| crystal | symmetry | case | theory | remark | result |
|---|---|---|---|---|---|
| bond-breaking step MoO₂* → MoO* + O* on oxygen-precovered molybdenum (110), 10.7 O nm⁻² | - | 1.12 nm² cell | RPBE//rev-vdW-DF2 | this method puts whole depositions too far uphill; the layer rearranges into a higher form than its reference, and a lower one may exist; an adsorbed state may be short-lived; the layer has a lower arrangement that the search missed | reaction energy (each species adsorbed separately) -0.38 eV |
| corundum (Al₂O₃) | - | substitutional lithium impurity at the aluminum site (Li(Al)), with the pure elements as reservoirs | HSE | not checked against measurements | formation energy with Fermi level in mid gap 2.69 eV; most stable charge with Fermi level in mid gap -2 e; formation energy with Fermi level at valence band top (charge +1) 7.66 eV; formation energy with Fermi level at valence band top (charge 0) 8.30 eV; formation energy with Fermi level at valence band top (charge -1) 9.35 eV; formation energy with Fermi level at valence band top (charge -2) 10.80 eV |
| the reactant complex of the gas-phase ligand exchange CuI + SiH3N(CH3)2 → Cu(N(CH3)2) + SiH3I | - | singlet | ωB97M-V//ωB97X-D3(BJ) | not checked against measurements | enthalpy at 298 K relative to the separated reactants -139.1 kJ/mol |
| amorphous SiO₂ surface with an OH density of 4.1 nm⁻² | - | tetrakis(dimethylamido)hafnium adsorbed on a full inhibitor layer of 1,3-diisopropylimidazol-2-ylidene (bound by IiPr + H* → C9H17N2*; 0.7 per nm²), 1.45 nm² cell | rev-vdW-DF2//r2SCAN+rVV10 | not checked against measurements; includes a rearrangement of the surface; one patch of a glass that a learned potential made; the slab has a lower form | molecular adsorption energy (negative if bound) -1.23 eV |
| amorphous InGaZnO4 (cooled at 3 K/ps) | - | O atom (bonded to 2 In and 2 Ga; 3.84 Å from the defect) at interstitial H (charge -1; as a hydroxyl; nearest metals Ga at 2.4 Å, Ga at 2.5 Å, Zn at 2.5 Å, Ga at 2.6 Å and In at 2.7 Å) | r²SCAN | such values missed their lab check; a learned potential made the glass; metals trap two of the electrons, and in HSE06 such forms are almost never as stable as charge +1; includes a lasting rearrangement of the glass | quadrupole coupling C_Q of ¹⁷O -3.38 MHz; field-gradient asymmetry η 0.81 |
| vapor-phase ligand metathesis of TiF₄ with AlI₃ giving TiF₃I and AlFI₂ | - | - | collision-limit rate theory on CCSD(T)//ωB97X-D3(BJ) | not checked against measurements; no saddle was found, and the real rate may be far lower | log10 of an upper bound on the rate constant in cm³ molecule⁻¹ s⁻¹ (100 °C, high-pressure limit) -9.7; log10 of an upper bound on the rate constant in cm³ molecule⁻¹ s⁻¹ (200 °C, high-pressure limit) -9.6; log10 of an upper bound on the rate constant in cm³ molecule⁻¹ s⁻¹ (300 °C, high-pressure limit) -9.6; log10 of an upper bound on the rate constant in cm³ molecule⁻¹ s⁻¹ (400 °C, high-pressure limit) -9.5 |
| Cl-terminated Si(100)-(2×1) (one Cl per dimer atom) | - | one impact of a neutral 5 eV H atom, incident along the normal, on a line that passes 1.91 Å from Si 1.2 Å below the top and 0.14 Å from Si 2.5 Å below the top, slab at 0 K | r2SCAN molecular dynamics | one trajectory, not a mean | greatest depth of the H (below the host's highest atom, negative above it) 1.46 Å; closest approach of the projectile to any Cl atom 1.67 Å; closest approach of the projectile to any Si atom 1.01 Å; greatest recoil energy of any of the slab's Si atoms 0.71 eV; greatest recoil energy of any of the slab's Cl atoms 0.01 eV |
| gas-phase reaction Al(Me-amd)I2 → Al(Me-amd)I + I | - | Me-amd: N,N'-dimethylacetamidinate | ωB97M(2)//PBE0-D3(BJ) | not checked against measurements | reaction enthalpy at 298 K 365.2 kJ/mol |
| the gas-phase reaction Si(OMe)3(OtBu) → Si(OH)(OMe)3 + Me2C=CH2 | - | - | PBE0-D3(BJ) | not checked against measurements | activation enthalpy at 298 K (one step) 220.1 kJ/mol; activation entropy at 298 K and 1 bar (one step) 13 J/(mol K) |
| thermal ALD process for CoSi with Co(CH₂CHCH₂)(CO)₃ as the first precursor and SiH₃Cl as the second reactant on Co- and Si-co-terminated CoSi(100) | - | doses: 10 Pa for 2 s then 100 Pa for 10 s, with 5 s purges | a mean-field microkinetic model on RPBE//rev-vdW-DF2 (worse than guessing on published processes) | this model missed its lab check; growth from the precursor alone may be false; the model has no sink for the precursor's carbon, so any that stays limits growth; unlimited, CVD-like growth from an endless supply of gas, off the film's composition | net Co growth per cycle (300 °C) 0.32 atoms/nm²; net Si growth per cycle (300 °C) 0.63 atoms/nm² |
| bare (110) face of RuAl | - | surface Al atom (bonded to 6 Ru and 3 Al, and to Cl of the adsorbate; level with the adsorbate-free surface's top heavy atom) beside reacted HfCl4 (split into Cl3Hf (on Al and Ru) and Cl (on Al and Ru)), coverage 1.00 per nm² | PBEsol ΔSCF on r2SCAN+rVV10 geometries | its lab check passed, but had no case like this; its calibration, in a metal, may not carry over; other products may be lower | core-level Al 2p3/2 binding energy (from the Fermi level, calibrated to one measured line) 72.45 eV |
| the reaction Rh(cod)(Cp)* → Rh(cyclo[CCHCHCHCH])(cod)* + H* on Rh(111) precovered with 5.7 NH per nm² | - | 1.57 nm² cell, cod: 1,5-cyclooctadiene | harmonic transition-state theory on RPBE//rev-vdW-DF2 | any barrier to entering the layer is left out; may be too fast, as any rise to the separated fragments isn't counted | log10 of the reaction probability per collision from the gas (300 °C, if the layer doesn't block it) -19.8 |
| the reaction CH2OH* → CH2* + OH* on Al/Rh-terminated RhAl(110) | - | - | harmonic transition-state theory on rev-vdW-DF2 | this method missed its lab check on barriers | log10 of the forward rate constant in s⁻¹ (200 °C) 8.2; log10 of the forward rate constant in s⁻¹ (300 °C) 9.1; log10 of the forward rate constant in s⁻¹ (400 °C) 9.7; log10 of the backward rate constant in s⁻¹ (300 °C, per site at unit coverages) 4.7 |
| bare Si-Co-Si-terminated CoSi₂(111) surface | - | (dimethylamino)trimethylsilane adsorbed, 1.10 nm² cell | transition-state theory on rev-vdW-DF2//r2SCAN+rVV10 | not checked against measurements | Arrhenius activation energy of molecular desorption (250 °C) 0.79 eV; log10 of the rate constant of molecular desorption in s⁻¹ (150 °C) 9.7; log10 of the rate constant of molecular desorption in s⁻¹ (250 °C) 11.5; log10 of the rate constant of molecular desorption in s⁻¹ (350 °C) 12.7 |
| reaction N2* → 2 N* on Al-terminated γ-TiAl(110) | - | - | harmonic transition-state theory on RPBE//rev-vdW-DF2 | - | log10 of the forward rate constant in s⁻¹ (200 °C) 10.5; log10 of the forward rate constant in s⁻¹ (300 °C) 10.9; log10 of the forward rate constant in s⁻¹ (400 °C) 11.2; log10 of the backward rate constant in s⁻¹ (300 °C, per site at unit coverages) -13.5; log10 of the reaction probability per collision from the gas (300 °C) -3.7 |
| CaCu5-type Cu₅La | - | - | TASK | not checked against measurements | Fermi surface area summed over both spins 30.6 Å⁻²; mean Fermi velocity 5.97 ×10⁵ m/s; density of states at the Fermi level 0.578 states/(eV atom) |
| entrance-channel complex of the gas-phase InF₃ + HCOOH → In(HCOO)F₂ + HF protolysis | - | singlet | ωB97M-V//ωB97X-D3(BJ) | not checked against measurements | enthalpy at 298 K relative to the separated reactants -143.2 kJ/mol |
| N₂(ads) on NH-precovered Ru(0001) with a NH areal density of 9.8 × 10^14 cm⁻² | - | 1.02 nm² cell | r2SCAN+rVV10//rev-vdW-DF2 | the same calculation in rev-vdW-DF2 missed its lab check on clean surfaces; the layer rearranges into a higher form than its reference, and a lower one may exist | adsorption energy (negative if bound) -0.58 eV; change in adsorption energy from the clean surface (positive if weaker) 0.26 eV |
| monoclinic ZrO₂ | - | substitutional tellurium impurity at the oxygen site (Te(O)), on the O site with 4 Zr neighbours at a mean 2.21 Å, net spin 1 μB at charge +5 and 0 μB at charge +4, in a metastable form at charge +4 | DD-r2SCAN | it has rearranged away from the named sites; one charge is never the lowest (negative U); an unsure charge correction | transition level above valence band (+5/+4) 1.68 eV; transition level below conduction band (+5/+4) 4.34 eV |
| zinc-blende BP | F-43m | W on B's site, charge -1, no free-carrier scattering, 1e20 defects/cm³ | HSE06 (partly with r2SCAN force constants) + T-matrix and Boltzmann transport | the same calculation in r2SCAN missed its lab check on dopants that give free carriers; from a small supercell, whose images affect the defect strongly | mean phonon-defect scattering rate from the mass change alone (1.5 THz) 1.5 ns⁻¹; mean phonon-defect scattering rate from the mass change alone (2 THz) 6.4 ns⁻¹; mean phonon-defect scattering rate from the mass change alone (3 THz) 140 ns⁻¹; mean phonon-defect scattering rate from the mass change alone (4 THz) 690 ns⁻¹; mean phonon-defect scattering rate from the mass change alone (6 THz) 79 ns⁻¹; mean phonon-defect scattering rate from the mass change alone (8 THz) 70 ns⁻¹ |
| clean (100) facet of TiN | - | ordered monolayer of the thiol C11H24OS (R-SH → RS* + ½ H2, R = 11-hydroxyundecyl) | r2SCAN+rVV10 on rev-vdW-DF2 geometries | this kind of calculation missed its lab check | packing density with the lowest energy per molecule (out of 3.2, 3.74 and 4.48) 4.48 molecules/nm² |
| gaseous Ta(SH) | - | name: (sulfanyl)tantalum | ωB97X-D3(BJ) | a ground state's spin is unsure | Ta-S distance 2.299 Å |
| the aqueous conversion of [Ga(C4H5O6)(H2O)5]²⁺ (octahedral, singlet, ligand bound by 1 carboxyl O, protonated at alcohol O ×2 and carboxyl O) to [Ga(C4H5O6)(H2O)4]²⁺ (octahedral, singlet, ligand bound by 1 alcohol OH and 1 carboxyl O, protonated at alcohol O, carboxyl O and coordinated alcohol O) | - | balanced by liquid water; ligand, in any protonation state: L-tartrate | r2SCAN-D4/SMD//B3LYP-D4 with no outer waters | not checked against measurements | standard Gibbs energy change at 25 °C 10.3 kJ/mol |
| gas-phase dissociation GaMe3(C2H4) → GaMe2(C2H4) + CH3 | - | - | PBE0-D3(BJ)//ωB97X-D3(BJ) | not checked against measurements | bond dissociation energy at 0 K 2.52 eV |